DFT results

## Mo substituting for one Cu atom in the first layer of the Cu(100) surface
BEEF-vdW on rescaled rev-vdW-DF2 geometries results
remark: the same calculation in rev-vdW-DF2 missed its lab check on pure metals; magnetic, but relaxed without spin
reaction energy ΔE for host + Mo(s) → Mo-substituted host + Cu(s): 2.68 eV
E_segr from a like site at 5.4 Å depth to this site (negative if exothermic): 0.94 eV

## H adatom on Ru(0001) precovered with 5.9 N atoms per nm², 1.02 nm² surface supercell
optB88-vdW//rev-vdW-DF2 results
remark: the same calculation in rev-vdW-DF2 missed its lab check on clean surfaces
formation energy relative to H2(g): -0.36 eV
change in E_ads with respect to the pristine surface (positive = less strongly bound): 0.19 eV

## gas-phase reaction Cu2Cl2 → 2 CuCl
ωB97M(2)//PBE0-D3(BJ) results
remark: not checked against measurements
Δ_dissH(298 K): 224.7 kJ mol⁻¹

## isolated neutral Cs–Re atom pair, lowest state found, a positive value means Re is the positive end of the dipole
scalar-relativistic r²SCAN results
electric dipole moment μ(r = 0.4 Å): 0.45 D
electric dipole moment μ(r = 0.45 Å): 0.15 D
electric dipole moment μ(r = 0.5 Å): -0.18 D
electric dipole moment μ(r = 0.6 Å): -4.23 D
electric dipole moment μ(r = 0.7 Å): -4.22 D
electric dipole moment μ(r = 0.8 Å): -5.65 D